First-principles data

We ran HSE on vanadium on B's site in free-standing monolayer h-BN (remark: such sites, shapes and spins missed their lab check) and found that its net magnetic moment from spin at q = +1 is 1 μ_B, its d_min(V–N) in charge state +1 is 1.75 angstrom, its Bader charge on V (q = +1) is 1.82 e, its net magnetic moment from spin at q = 0 is 2 μ_B, its d_min(V–N) in charge state 0 is 1.83 angstrom and its Bader charge on V (q = 0) is 1.60 e.

We ran HSE on monolayer puckered GeSe (free-standing) containing Zn_Ge (remark: such sites, shapes and spins missed their lab check) and found that its net magnetic moment from spin at q = -1 is 1 μ_B, its d_min(Zn–Se) in charge state -1 is 2.46 angstrom, its Bader charge on Zn (q = -1) is 0.82 e, its net magnetic moment from spin at q = -2 is 0.0 μ_B, its d_min(Zn–Se) in charge state -2 is 2.45 angstrom and its Bader charge on Zn (q = -2) is 0.82 e.

When near-interfacial V_O defect with one H atom added, a-SiO2 on a-InGaZnO4, model #2 (1.7 angstroms inside the SiO2 (amorphous) from interface 1) is calculated with HSE (remark: one site in one model; the passivant doesn't stay bonded at the defect), the total spin magnetic moment (q = +2) is 1 μ_B, the shortest bond distance from the H atom, to a neighbouring O, charge state +2 is 0.965 angstrom, the IAO atomic charge of H for the defect in charge state +2 is 0.40 e and the largest atomic Hirshfeld spin population, on Si, charge state +2 is 0.68 μ_B.

We ran HSE on single Se vacancy in a freestanding 1T-HfSe2 monolayer (remark: the spin is unsure; a carrier spreads over the cell; such sites, shapes and spins missed their lab check) and found that its net magnetic moment from spin at q = 0 is 0.0 μ_B.

We ran HSE on Zr substituting for Mo adjacent to V_Te in free-standing monolayer 2H-MoTe2 (remark: the spin is unsure; may be a broken-symmetry spin state; such sites, shapes and spins missed their lab check) and found that its net magnetic moment from spin at q = 0 is 2 μ_B.

We ran HSE on interstitial H near the Si3N4/Si(001) interface (distance to interface 2 = 1.3 Å, in a-Si3N4, CN(N) = 1 at q = +1, CN(Si) = 1 at q = -1) (remark: one site in one model) and found that its total spin magnetic moment (q = +1) is 0.00 μ_B, its shortest bond distance from the H atom, to a neighbouring N, charge state +1 is 1.012 angstrom and its IAO atomic charge of H for the defect in charge state +1 is 0.32 e.

We ran HSE on a Ga dangling bond (backed by three N) with Si in place of the Ga near the interface of SiO2 on the polar faces of Al0.25Ga0.75N (in Al0.25Ga0.75N, 0.6 Å from the metal-polar Al0.25Ga0.75N(0001)/SiO2 interface (no. 1)) (remark: one site in one model; the defect moves or rebonds away from this site) and found that its total spin magnetic moment (q = -1) is 1 μ_B, its shortest bond distance from the Si atom, to a neighbouring N, charge state -1 is 1.71 angstrom, its IAO atomic charge of Si for the defect in charge state -1 is 1.10 e and its largest atomic Hirshfeld spin population, on Si, charge state -1 is 0.58 μ_B.

We ran HSE on a Si dangling bond (backed by three Si) near the interface of HfSiO4 on Si(001) (0.6 Å into the Si from interface 2, the lower (001) face of Si against HfSiO4) (remark: one site in one model) and found that its total spin magnetic moment (q = 0) is 1 μ_B, its d_min of the Si atom (bond to Si, q = 0) is 2.327 angstrom, its IAO atomic charge of Si for the defect in charge state 0 is -0.04 e and its largest atomic Hirshfeld spin population, on Si, charge state 0 is 0.58 μ_B.